r2SCAN molecular dynamics run on monoclinic HfO₂ (-111) slab, initially bare and then modified by exchanging O for 2 F (1.5 per nm²), recoil ejection of HfF from the surface, collective outward surface-normal recoil of 25.41 eV on HfF with its co-shared ligands, 6 Hf-O and 1 F-Hf substrate bonds, Hf 1.93 Å below the highest atom, 1.31 nm² cell, 0 K, one trajectory, ejecta = kicked atoms and ligands that came along, less those that separated finished: out-of-plane kinetic energy of the departing fragment at 90.25 fs = 8.59 eV, out-of-plane kinetic energy of the departing fragment at 108.13 fs = 6.57 eV, out-of-plane kinetic energy of the departing fragment at 130.89 fs = 4.27 eV, out-of-plane kinetic energy of the departing fragment at 155.18 fs = 4.97 eV, out-of-plane kinetic energy of the departing fragment at 177.11 fs = 4.25 eV, out-of-plane kinetic energy of the departing fragment at 205.31 fs = 3.54 eV
RPBE on r2SCAN geometries run on IrSi (space group Pnma), Cr diffusion via vacancies, Ir-substitutional, in a pair with V_Ir, axes chosen so that c > a > b (remark: not checked against measurements) finished: vacancy–solute binding energy, positive for attraction = 0.12 eV
r2SCAN run on amorphous indium gallium oxide with an atomic In:Ga ratio of 1:1, O atom (bonded to 2 In and 1 Ga; 3.31 Å from the defect) at two interstitial H from a split H2 (charge 0; as one H on metal and a hydroxyl; the metals nearest to either H are In at 1.8 Å, Ga at 2.3 Å, In at 2.7 Å, In at 2.7 Å and In at 2.8 Å) (remark: not checked against measurements; a learned potential made the glass; with the core hole its sign may differ) finished: O 1s binding energy shift in the initial-state approximation, relative to the O mean in the pristine film = -0.27 eV, O 1s binding energy shift in the initial-state approximation, relative to the same atom without the defect = -0.01 eV
r2SCAN+rVV10 run on a-Zr₂Al₂O₇, one Ne atom, at one cell's bottleneck, in a ring of 4 Al, 1 Zr and 5 O atoms, centred 0.91 Å from the nearest atom of the undisturbed glass, closest contact Ne to O 2.24 Å (remark: a learned potential made the glass; bonds of the glass change) finished: jump distance = 3.9 Å, maximum net displacement of a glass atom in the jump over the barrier = 1.4 Å, hopping barrier for that one jump from its shallower minimum, using coarser settings = 0.37 eV, migration energy E_m for that individual jump from its deeper side, computed with coarser settings = 2.13 eV
r2SCAN run on ZnSe (F-43m) with I on 6.25% of the Se sites (1.4×10²¹ cm⁻³), periodic array of neutral dopants, at the undoped r2SCAN lattice (remark: not checked against measurements; rough, as the carriers share unlike valleys) finished: mean stress-free linear lattice strain = 1.113 %, dopant lattice expansion coefficient β = (Δa/a)/N = 8.10 Å^3, calculated change in E_g due only to the lattice strain from the dopants = -0.143 eV
DD-RSH-CAM run on CaF₂ (space group Fm-3m), Pd at an interstitial site (Pdᵢ) finished: Pd–F nearest-neighbour bond length for charge +4 = 1.86 Å, Pd–F nearest-neighbour bond length for charge +3 = 2.12 Å, Pd–F nearest-neighbour bond length for charge +2 = 2.15 Å, Pd–F nearest-neighbour bond length for charge +1 = 2.19 Å, Pd–F nearest-neighbour bond length for charge 0 = 2.47 Å, Pd–Ca nearest-neighbour bond length for charge -2 = 2.52 Å
r2SCAN run on Mo (space group Im-3m), unsupported (111) film with a thickness of 1.18 nm, made, thickness: 13 atomic layers, top-side adsorbate: ordered H at 5.8 atoms/nm², temperature: 300 K, transport direction: [1-21] (remark: not checked against measurements) finished: ballistic electrical conductance per unit transverse length = 7.26 G₀/nm, ballistic conductance per unit cross-sectional area = 0.476 ×10¹⁵ S/m², ballistic conductance per unit area relative to bulk = 0.399, ratio of electrical conductivity to that of the bulk for a common constant relaxation time = 0.134, ballistic conductance relative to the clean film along the same crystal direction = 1.01
LAK ΔSCF on r2SCAN geometries run on amorphous In-Ga-Zn-O (In:Ga:Zn = 10:1:1), Zn atom (neighbours O at 2.09, 2.11, 2.13, 2.17 and 2.40 Å; H at 1.78 Å; nearest metal Zn at 2.78 Å; 1.78 Å from the defect) at interstitial H (charge -1; as H on metal; nearest metals Zn at 1.8 Å, In at 1.9 Å, In at 2.9 Å, In at 3.3 Å and In at 3.4 Å) (remark: not checked against measurements; a learned potential made the glass; the structure isn't a minimum in HSE06; usually not the lowest form at this charge; without the cell's charged background, about 0.2 eV higher per unit of positive charge) finished: Zn 2p XPS binding energy shift vs. the mean over Zn atoms in the defect-free film = -0.22 eV
r2SCAN run on rhombohedral AlLaO₃, Ti substituting for La (Ti_La) finished: Q_Bader(Ti), q = +1 = 2.28 e, Q_Bader(Ti), q = 0 = 1.97 e, Q_Bader(Ti), q = -1 = 1.57 e
optB88-vdW//rev-vdW-DF2 run on Al(C₂H₅)₃ adsorbate on the NiAl(110) slab with mixed Al–Ni termination and a pre-existing adlayer of 2.1 PF₃ units per nm², in-plane cell area 0.94 nm² (remark: the same calculation in rev-vdW-DF2 missed its lab check on clean surfaces) finished: adsorption energy E_ads (negative = bound) = -1.27 eV, adsorption energy penalty vs. the clean surface (positive = weaker binding) = -0.02 eV
r2SCAN with semicore states run on amorphous gallium zinc oxide with an atomic Ga:Zn ratio of 1:5, O atom (bonded to 4 Zn at 1.91 to 2.01 Å), quenched, defect-free, sample ID 5 (remark: such values missed their lab check; a learned potential made the glass; the sign means little, as η is near 1) finished: NQCC C_Q for ¹⁷O = -1.13 MHz
rev-vdW-DF2 on r2SCAN+rVV10 geometries run on a-WO₃, reaction W-O + H2 → W-H + H-O of one molecule with one W-O bond, average of 3 typical bonds (remark: barely checked against measurements; a learned potential made the glass; its cells are open ones, with large voids; probably about 0.2 eV too low, to judge by coupled cluster on molecules; the search is unsure in glasses with a metal; reducing the cations instead may be far more favourable; at some sites the attacked bond doesn't fully break) finished: transition state energy E_TS (referenced to the free gas and pristine glass) = 1.73 eV
r2SCAN run on GaNi (space group Pm-3m), cleavage fracture on (100) planes, cleavage between adjacent Ga and Ni planes spaced 1.44 Å apart (remark: not checked against measurements; r2SCAN probably overstates the clean faces' magnetism) finished: relaxed work of separation W_sep in the 1×1 surface cell (both surfaces combined) = 4.11 J m⁻², unrelaxed cleavage energy (total for both faces) = 4.34 J m⁻², theoretical cohesive strength for rigid-block separation = 24.1 GPa, opening displacement at peak traction = 0.65 Å, unrelaxed cleavage energy per broken bond = 0.37 eV
r2SCAN ΔSCF on r2SCAN+rVV10 geometries run on Ir(111) (clean surface), C atom (in C5H7CuO2; bonded to H and 2 C) of the adsorbed product of the step Cu(acac)2 → Cu(acac)* + acac*, adsorbate coverage of 0.98 per nm² (remark: not checked against measurements; the product may have lower forms; the hole is probably overscreened in this small cell; a charge-transfer final state, so the main line may lie higher) finished: work-function-corrected C 1s binding energy shift vs. C with 4 bonded H neighbours in CH₄ vapour (Φ of the adsorbate-free surface added) = -1.32 eV, final-state (FS) term of the C 1s CLS (ref. C bound to 4 H in CH₄ gas, adsorbate-free surface WF added) = -2.90 eV
r2SCAN+rVV10 run on bilayer of SnSSe (S-Sn-Se from the bottom) on SnSSe (Se-Sn-S from the bottom) with its upper layer shifted 5/6 of the cell's long diagonal from AcB BaC stacking, sites lettered from the bottom, anions in capitals, AcB CbA is at 1/3 (remark: not checked against measurements) finished: E_rel (reference: AcB CbA stacking) = 43.00 meV per unit cell, perpendicular distance between facing atomic planes of neighbouring layers = 3.465 Å
r2SCAN molecular dynamics run on pristine Cu(110) after an uptake of 5.6 S atoms nm⁻², recoil ejection of S from the surface, PKA: outermost S with 5 S–Cu bonds to the surface, E_PKA = 5.351 eV, direction: outward normal, cell: 0.72 nm², temperature: 0 K, one trajectory finished: max. S restoring force = 3.09 eV/Å, height of the S atom above its initial position when the force peaks = 1.05 Å, polar emission angle as the S comes clear of the surface = 0 deg, lateral translational energy of S upon detachment from the surface = 0.00 eV, slab KE as S clears the surface = 0.22 eV, displacement of the most displaced slab atom as the sulfur atom clears the surface = 0.31 Å
r2SCAN+rVV10 run on barium- and tungsten-codoped Hf₀.₅Zr₀.₅O₂, space group Pbcn (No. 60), cation-site fractions 3.12% Ba and 3.12% W, fully relaxed, single Hf₁₅Zr₁₅BaWO₆₄ SQS finished: average QTAIM atomic charge of Ba = 1.55 e, average QTAIM atomic charge of Hf = 2.73 e, average QTAIM atomic charge of Zr = 2.70 e, average QTAIM atomic charge of W = 3.16 e, average QTAIM atomic charge of O = -1.34 e
harmonic transition-state theory on RPBE//rev-vdW-DF2 run on reaction Ru(dmbd)* → Ru* + dmbd* on Al/Ru-terminated RuAl(110), dmbd: 2,3-dimethylbutadiene (remark: a much lower path may exist; DFT didn't follow the whole path) finished: log10 of the forward rate constant in s⁻¹ at 200 °C = -6.0, log10 of the forward rate constant in s⁻¹ at 300 °C = -3.1, log10 of the forward rate constant in s⁻¹ at 400 °C = -1.0, log10 of the reverse reaction rate per site in s⁻¹ at unit coverages and 300 °C = 3.2
r2SCAN run on interstitial H in amorphous Ga-Sn oxide (Ga:Sn = 1:1), charge +1, as a hydroxyl whose O is bonded to Ga at 1.98 Å, Sn at 2.12 Å, with the next O 1.79 Å from H (remark: a learned potential made the glass; this method's wavenumbers just missed their lab check) finished: harmonic O–H bond-stretching wavenumber = 3290 cm⁻¹, bond length d(O-H) = 0.986 Å, q_Bader(H) = 0.61 e
r2SCAN run on amorphous indium zinc oxide with an atomic In:Zn ratio of 1:3, Zn atom (bonded to 4 O; 2.34 Å from the defect) at interstitial H (charge +1; as a hydroxyl; nearest metals Zn at 2.3 Å, Zn at 2.5 Å, In at 2.8 Å, In at 2.8 Å and In at 3.0 Å) (remark: not checked against measurements; a learned potential made the glass; includes a lasting rearrangement of the glass; without the cell's charged background, about 0.2 eV higher per unit of positive charge; with the core hole its sign may differ) finished: Zn 1s binding energy shift in the initial-state approximation, relative to the Zn mean in the pristine film = -0.14 eV, Zn 1s binding energy shift in the initial-state approximation, relative to the same atom without the defect = 0.11 eV
r2SCAN+rVV10//rev-vdW-DF2 run on Pt(CH₂CHCH₂)(ad) + O(ad) → Pt(ad) + CH₂CH(CH₂)O(ad) on Pt(111) (remark: this method puts whole depositions too far uphill) finished: reaction energy with each species adsorbed separately = 0.69 eV
r2SCAN run on polar orthorhombic (Pca21) ZrO2 with N on 3.12% of the anion sites and compensating vacancies on 1.56% of the O sites, (001) film at -2% biaxial strain, Zr32O61N2 cell, uniform polarization reversal with oxygen crossing the cation planes, through Pbcm (remark: not checked against measurements) finished: ΔE_sw (switching barrier) = 136.8 meV per formula unit, energy offset of the reversed-polarization state from the starting state, without dopant migration = 19.3 meV per formula unit, P_s along c (ΔP/2) = 65.7 μC/cm2
optB88-vdW//PBE0-D3(BJ) run on gas-phase reaction CH2CCHNH2 → CH2CCH + NH2 (remark: not checked against measurements) finished: ΔH_298K of reaction = 322.9 kJ mol⁻¹
r2SCAN+rVV10 run on (0001)-oriented beta-Si₃N₄ with surface concentrations of 6.0 NH₂/nm2 and 6.0 NH/nm2, reaction N-Zr(C5H5)(NH2)(NMe2)* + NH3 → N-Zr(C5H5)(NH2)2* + HNMe2 (co-reactant's ligand exchange; following N-H* + ZrCp(NMe2)3 → N-Zr(C5H5)(NMe2)2* + HNMe2 and then N-Zr(C5H5)(NMe2)2* + NH3 → N-Zr(C5H5)(NH2)(NMe2)* + HNMe2; the grafted Zr is bonded to one NH of the surface), in-plane supercell area of 1.50 nm² finished: d(Zr–N) of the new bond in the product = 2.07 Å
r2SCAN+rVV10 on r2SCAN geometries run on Ru(0001), with a quarter layer of O in hcp hollows (2×2), recoil ejection of Ru from the surface, Ru given momentum along the outward surface normal, 9 Ru-Ru bonds to the rest of the surface, Δz = 1.23 Å below the highest atom, 1.01 nm² cell, 0 K (remark: the same calculation in r2SCAN missed its lab check on differences between elements' cohesive energies) finished: ΔE for removal of neutral Ru to infinity (all atoms frozen) = 7.87 eV
ωB97M-V//r2SCAN+rVV10 run on ZrF₄ (β polymorph), (-111) surface, reaction Zr* + 4 F* + 2 H(Me2amd)(g) → Zr vacancy + ZrF2(Me2amd)2(g) + 2 HF(g) (Me2amd = N,N'-dimethylacetamidinate) at a top Zr atom (originally bonded to 6 F), surface area of 1.80 nm² per cell (remark: r2SCAN+rVV10 missed its lab check on which materials etch) finished: overall reaction energy, normalised to the number of atoms removed = 3.48 eV
DD-PBE0 + transition-state theory with r2SCAN prefactors run on a-In-Ga-Zn-O (In:Ga:Zn = 2:2:1) containing an H_i defect, 168-atom cell, configuration 7 (remark: a learned potential made the glass; the activation energy is too high, to judge by measurements) finished: E_a of defect diffusion in charge state +1, 100–400 °C = 1.04 eV, log10 of the diffusion pre-exponential factor D_0 in cm²/s, charge state +1, 100 to 400 °C = -1.7
r2SCAN ΔSCF on r2SCAN+rVV10 geometries run on W(110) (clean surface), surface W atom (bonded to 10 W, and to N of the adsorbate; level with the adsorbate-free surface's top heavy atom; one of 3 alike) beside the adsorbed product of the step NMe2* → NMe* + CH3* (earlier: NMe2 is adsorbed alone), adsorbate coverage of 0.88 per nm² (remark: its lab check passed, but had no case like this; the product may have lower forms) finished: E_B(W 4f7/2) (E_F = 0, calibrated to one experimental line) = 31.35 eV, W 4f7/2 core-level shift with respect to the substrate line = -0.04 eV, initial-state part of BE(W 4f7/2) − BE(substrate W 4f7/2) = 0.12 eV, final-state (screening) contribution to the W 4f7/2 binding energy shift from the substrate line = -0.16 eV
r2SCAN run on Ar dopant at the coincident-lattice interphase boundary between Cu(111) and body-centred cubic Ta(110), Γ = 1/0.78 atoms/nm², 14:10 interface supercell, twisted by 10.2°, Ta lattice strained 3.1% and -2.7% (remark: not checked against measurements; an idealized interface, with no sites tried inside the Ta; the conductor would break within itself first) finished: surface segregation energy of the solute at the Ta fracture surface relative to a substitutional site in bulk Cu (negative = favorable) = -6.00 eV
RPBE//rev-vdW-DF2 run on CNH adsorbed on the Al-terminated Ni₂Al₃(10-11) surface (remark: the same calculation in rev-vdW-DF2 missed its lab check) finished: ΔE_f (vs. CH₄(g), NH₃(g), H₂(g)) = 2.09 eV
r2SCAN ΔSCF on r2SCAN+rVV10 geometries run on TiN(100) (clean surface), surface Ti atom (bonded to 5 N, and to Cl of the adsorbate; 0.1 Å below the adsorbate-free surface's top heavy atom; one of 3 alike) beside intact adsorbed SiMeCl3, adsorbate coverage of 0.86 per nm² (remark: its lab check passed, but had no case like this; at best metastable, as a reacted form is lower) finished: Ti 2p3/2 core-level shift with respect to the substrate line = 0.06 eV, initial-state part of BE(Ti 2p3/2) − BE(substrate Ti 2p3/2) = 0.15 eV, final-state (screening) contribution to the Ti 2p3/2 binding energy shift from the substrate line = -0.09 eV
HSE06 on r2SCAN geometries run on amorphous In-Ga oxide (In:Ga = 1:2), H atom (neighbours Ga at 1.56 Å (which has 3 O), Ga at 2.06 Å (4 O); nearest O at 2.38 and 2.54 Å) at an O vacancy with one H 3.7 Å away (charge 0; as H on metal; the missing O was bonded to 3 Ga; the metals nearest to the vacant site are Ga at 1.8 Å, Ga at 1.9 Å, In at 2.7 Å, Ga at 2.9 Å and Ga at 3.8 Å) (remark: not checked against measurements; a learned potential made the glass; this form is never the stable one in HSE06) finished: isotropic ¹H HFCC = 8.3 MHz, A_min(¹H) (hyperfine principal value of smallest magnitude) = 7.2 MHz, ¹H A-tensor principal value (middle by absolute value) = 7.8 MHz, ¹H HFCC (largest-magnitude principal component) = 10.0 MHz